Simulation summary

At the HSE06 level, O interstitial in amorphous Ga-Zn-O (Ga:Zn = 2:1) (site with a peroxide configuration at q = 0, one O bonded to two Ga (1.85, 1.97 Å), the other to Zn (2.03 Å) and Ga (2.13 Å), E_F at the CBM, referenced to ½O₂) (remark: a learned potential made the glass; not checked against measurements, and a related check on crystals missed; one site in one model) shows a charged-state formation energy (q = 0) of 1.08 eV and a charged-state formation energy (q = -2) of -1.87 eV. At the optB88-vdW//rev-vdW-DF2 level, CH₃N(CH)CH₂(ads) on Ir(111) (remark: the same calculation in rev-vdW-DF2 missed its lab check) shows a formation energy E_f with respect to gaseous CH₄, NH₃ and H₂ of 2.08 eV. According to HSE06 (relaxed in HSE06), O at an interstitial site in amorphous In-Ga-Zn oxide (In:Ga:Zn = 5:1:6 at. ratio) (mean across sites, E_F at CBM, reservoir ½O₂) (remark: a learned potential made the glass; not checked against measurements, and a related check on crystals missed) has a charged-state formation energy (q = 0) of 0.79 eV, a charged-state formation energy (q = -1) of 0.49 eV and a charged-state formation energy (q = -2) of -0.65 eV. According to r2SCAN+rVV10//rev-vdW-DF2, MoO(OH)Cl2 adsorbed on Mo(321) (remark: the same calculation in rev-vdW-DF2 missed its lab check) has an E_f (vs. Mo(s), HCl(g), H₂O(g), H₂(g)) of -7.15 eV. According to RPBE//rev-vdW-DF2, AlHCp adsorbed on Al-terminated Al3Ta(110) (remark: the same calculation in rev-vdW-DF2 missed its lab check) has an energy of formation from Al(s), CH₄(g) and H₂(g) of 6.17 eV. At the rev-vdW-DF2 level, SiH₂Br(ads) on W(110) (remark: this method missed its lab check) shows a formation energy E_f with respect to gaseous SiH₄, HBr and H₂ of -3.18 eV. According to RPBE//rev-vdW-DF2, CF₂C(O)CHC(CF₃)O(ads) on Cu(111) (remark: the same calculation in rev-vdW-DF2 missed its lab check) has an E_f (vs. H₂O(g), CH₄(g), HF(g), H₂(g)) of 12.66 eV. According to rev-vdW-DF2, cyclo[CCHCHCHCH] on Si-terminated tetragonal MoSi₂(112) (remark: this method missed its lab check) has a formation energy relative to CH₄(g) and H₂(g) of 5.39 eV. According to r²SCAN, V_N near the interfaces of Si₃N₄ on polar-terminated Al₀.₂₅Ga₀.₇₅N (1.2 Å into the amorphous Si3N4 from interface 1, the metal face, (0001), of Al0.25Ga0.75N against Si3N4, at a site bonded to 1 Ga + 2 Si, Fermi level at the VBM of Al0.25Ga0.75N, against N2 molecules) (remark: one site in one model; not checked against measurements) has a ΔH_f (q = +3) of 1.00 eV, a ΔH_f (q = +2) of 1.68 eV, a ΔH_f (q = +1) of 1.84 eV, a ΔH_f (q = 0) of 4.17 eV and a ΔH_f (q = -1) of 6.73 eV. According to rev-vdW-DF2, CCHCHCC on the mixed aluminum/scandium-terminated Al₃Sc (111) surface (remark: this method missed its lab check) has a formation energy relative to CH₄(g) and H₂(g) of 6.88 eV. At the HISS level, the O-site N dopant in amorphous InGaZnO (In/Ga/Zn = 1/1/4) (on a threefold O site with Zn (1.90, 1.91 Å) and In (2.07 Å) neighbors in the defect-free host, Fermi energy at the conduction band edge, with respect to ½N₂ and ½O₂) (remark: a learned potential made the glass; not checked against measurements, and a related check on crystals missed; one site in one model; may include the glass's own relaxation) shows a charged-state formation energy (q = -1) of 3.45 eV. At the DD-PBE0 level, interstitial F in amorphous InGaZnO4 (cooled at 3 K/ps) (at a site where it rests at charge -1 as a fluoride ion, with F bonded to Ga at 1.93 Å, Zn at 2.12 Å, Zn at 2.23 Å, Fermi level at the conduction band minimum, against ½F2) (remark: a learned potential made the glass; not checked against measurements; one site in one model) shows a charged-state formation energy (q = -1) of -3.26 eV. According to r²SCAN, F interstitial in amorphous Ga-Zn-O (Ga:Zn = 1:5) (site of a threefold-coordinated fluoride anion at charge -1, F–Zn distances of 2.02, 2.04 and 2.37 Å, Fermi energy at the conduction band edge, with respect to ½F₂) (remark: a learned potential made the glass; not checked against measurements; one site in one model; includes a lasting rearrangement of the glass) has a charged-state formation energy (q = -1) of -3.34 eV. According to DD-PBE0, substitutional N on the O site in amorphous In-Ga-O (In:Ga = 2:1) (oxygen position formerly bound to gallium (1.83 Å) and indium (2.11, 2.19 Å), electron chemical potential at the CBM, atomic references ½N₂ and ½O₂) (remark: a learned potential made the glass; not checked against measurements, and a related check on crystals missed; a single hole may be bound too weakly; one site in one model) has a charged-state formation energy (q = 0) of 4.63 eV. At the HSE06 (relaxed in HSE06) level, F interstitial in amorphous In-Zn-O (In:Zn = 1:3) (site where it relaxes to a fluoride ion in charge state -1, F coordinated to two Zn atoms at 1.96 and 2.31 Å, E_F at the CBM, relative to ½F₂) (remark: a learned potential made the glass; not checked against measurements; one site in one model) shows a charged-state formation energy (q = -1) of -2.47 eV. According to HISS, near-interfacial V_O in an amorphous HfO₂/In₃GaZn₂O₈ bilayer, both layers amorphous (4.3 Å deep in a-HfO₂ from interface 2, bonded to 3 Hf, for E_F at the valence band edge of a-In₃GaZn₂O₈ and O₂ molecules as the reservoir) (remark: one site in one model; a lower structure may be missing; not checked against measurements) has a ΔH_f (q = +2) of -2.97 eV. According to HSE06, O interstitial defect in amorphous Ga₂O₃ (where, in charge state 0, a peroxide bond joins an O with 1.92 and 2.08 Å bonds to Ga and an O with 1.89 and 2.10 Å bonds to Ga, E_F at the conduction band bottom, referenced to half the energy of O₂) (remark: a learned potential made the glass; not checked against measurements, and a related check on crystals missed; a single hole may be bound too weakly; one site in one model) has a charged-state formation energy (q = -1) of -0.07 eV. At the HISS level, a peroxide defect formed by hole self-trapping (charge state +2) in amorphous In-Ga-Zn-O (In:Ga:Zn = 2:3:1) (on atoms within a few Å of an O site at the top of the valence band, originally bonded to Ga at 1.89 Å, Zn at 2.12 Å, In at 2.24 Å, In at 2.33 Å, Fermi level at the conduction band minimum, against the perfect film) (remark: a learned potential made the glass; not checked against measurements, and a related check on crystals missed; one site in one model) shows a charged-state formation energy (q = +2) of 5.08 eV. At the rev-vdW-DF2 level, CH₃NC(CH₃)NCH on the mixed aluminum/nickel-terminated NiAl (110) surface (remark: this method missed its lab check) shows a formation energy E_f with respect to gaseous CH₄, NH₃ and H₂ of 4.31 eV. According to r2SCAN+rVV10//rev-vdW-DF2, SiH₃SiH on the Si-terminated (101̄2) surface of NbSi₂ (remark: the same calculation in rev-vdW-DF2 missed its lab check) has a formation energy relative to SiH₄(g) and H₂(g) of -1.41 eV. According to optB88-vdW//rev-vdW-DF2, CH3C(N)NCH(CH)CH2 adsorbed on Al/Co-terminated CoAl(110) (remark: the same calculation in rev-vdW-DF2 missed its lab check) has a formation energy E_f with respect to gaseous CH₄, NH₃ and H₂ of 4.78 eV. According to r2SCAN+rVV10//rev-vdW-DF2, CH₃CH(O)CH₂NCH adsorbate on Ni-terminated δ-Ni₂Si(100) (lattice axes b < a < c) (remark: the same calculation in rev-vdW-DF2 missed its lab check) has an E_f (vs. CH₄(g), NH₃(g), H₂O(g), H₂(g)) of 3.62 eV. According to RPBE//rev-vdW-DF2, Cp adsorbed on Ru(10-15) (remark: the same calculation in rev-vdW-DF2 missed its lab check) has a formation energy relative to CH₄(g) and H₂(g) of 5.15 eV. At the rev-vdW-DF2 level, Al(N(CH3)2)(EtCp) adsorbed on Al/Ir-terminated IrAl(110) (remark: this method missed its lab check) shows an E_f (vs. Al(s), CH₄(g), NH₃(g), H₂(g)) of 5.35 eV.